Calculated properties

1. a-InGaZnO₄, Ga atom (neighbours O at 1.83, 1.87, 1.88 and 1.92 Å; nearest metal Zn at 2.89 Å; 2.22 Å from the defect) at an O vacancy (charge +2; the missing O was bonded to 2 In and 2 Ga; nearest metals Ga at 2.2 Å, In at 2.3 Å, Ga at 2.3 Å, In at 2.7 Å and Zn at 3.0 Å): LAK ΔSCF on r2SCAN geometries (remark: not checked against measurements; a learned potential made the glass; includes a lasting rearrangement of the glass; without the cell's charged background, about 0.2 eV higher per unit of positive charge) core-level Ga 2p binding-energy shift (relative to its element's mean in the defect-free film) 0.88 eV